Calculated properties

Formula; Symmetry; Functional; Calculated smallest direct gap [eV]
CdZn2SeTe2; P2; DD-PBE0; 0.869